Calculated properties

## wurtzite GaN [P63mc], Al on Ga's site next to Ca on Ga's site, charge +1, spin 1, about C1 symmetry, nucleus: Ga with 4 N at 1.93 to 1.96 Å, 1.96 Å from the atom with the most spin
DD-PBE0 on HSE06 geometries results
⁶⁹Ga quadrupole coupling constant: 21.3 MHz
∫(ρ↑ − ρ↓) dV over the atom's Voronoi cell: -0.007 electrons

## β-Ga2O3 [C2/m, monoclinic], aluminum-zinc pair (Al_Ga–Zn_Ga), charge +1, spin 1, on the Ga site with 4 O at a mean 1.84 Å and the Ga site with 6 O at a mean 2.00 Å, about C1 symmetry, nucleus: Ga with 4 O at 1.82 to 1.92 Å, 1.92 Å from the atom with the most spin
hybrid DFT (HSE06) results
⁶⁹Ga quadrupole coupling constant: 31.1 MHz
η_EFG: 0.61
∫(ρ↑ − ρ↓) dV over the atom's Voronoi cell: -0.006 electrons
PAW-sphere s spin population of the atom: -0.004 electrons
site-projected net spin of p character (PAW sphere): -0.008 electrons
d-projected spin magnetization within the atom's PAW sphere: 0.003 electrons